With DFT (PBEsol), we obtain for AgLaO2 (space group R-3m) a static dielectric constant of 12.

With DFT (r2SCAN), we obtain for Cs3KAu2As2 (space group Pm) (remark: doubtful) a static dielectric constant of 13.